- chlorine-covered silicon (001)-2×1 surface containing rebonded SB steps, reaction Si2H6(g) + Cl* → SiH3* + SiH3Cl(g) (exchange with a surface group; the two bonds swap partners) at a surface Si atom that is rebonded to a step, 4.73 nm² cell: transition-state theory on HSE06-D3(BJ)//r²SCAN+rVV10 with a CCSD(T) cluster correction (remark: not checked against measurements) decadic logarithm of the rate per available site in 1/s, from the gas phase over the barrier, at 1 Torr and 400 °C -14.5, decadic logarithm of the rate per available site in 1/s, from the gas phase over the barrier, at 1 Torr and 600 °C -10.8, decadic logarithm of the rate per available site in 1/s, from the gas phase over the barrier, at 1 Torr and 800 °C -8.3, decadic logarithm of the rate per available site in 1/s, from the gas phase over the barrier, at 1 Torr and 1000 °C -6.7, log₁₀ of the first-order rate constant for reaction from the adsorbed state, in s⁻¹, at 400 °C -6.6, log₁₀ of the first-order rate constant for reaction from the adsorbed state, in s⁻¹, at 600 °C -2.4
- hydroxylated (101) face of α-cristobalite (SiO2) bearing 4.9 Q³ silanols per nm², etch step (*O)2TiF2 + HCl(g) → (*O)TiClF2 + *OH (HCl breaking the Ti-O back bond; once the site has reacted with 1 HF; Ti in place of the reacting Si atom; the site also has a dative bond to *OH), 1.63 nm² cell: transition-state theory on r²SCAN+rVV10 (remark: this method missed its lab check on barriers) log base 10 of the number of barrier crossings per second per open site from the gas at 25 °C and 1 Torr -2.1, log base 10 of the number of barrier crossings per second per open site from the gas at 250 °C and 1 Torr -0.2, log base 10 of the number of barrier crossings per second per open site from the gas at 600 °C and 1 Torr 0.8, base-10 logarithm of the first-order rate constant in s⁻¹ for reaction of the adsorbed reactant at 25 °C 2.8, base-10 logarithm of the first-order rate constant in s⁻¹ for reaction of the adsorbed reactant at 250 °C 6.7, base-10 logarithm of the first-order rate constant in s⁻¹ for reaction of the adsorbed reactant at 600 °C 8.7